Computed values

With r2SCAN+rVV10, we obtain for the reaction Zr(acnac)* + 3 F* → Zr vacancy + ZrF3(acnac)(g) (acnac = 4-iminopent-2-en-2-olate) at a top Zr atom (originally bonded to 6 F; already out on the surface, 6.4 Å from its lattice site) on fluorinated m-ZrO2(-111), F areal density 18.0 × 10¹⁴ cm⁻² (rebuilt surface geometry, in-plane cell area 1.33 nm²) (remark: not checked against measurements; includes a rearrangement of the surface; the surface has many rebuilt forms, and lower ones may exist; the surface is metastable, as it has a lower form) a desorption energy (E_des) of the etch product of 3.34 eV.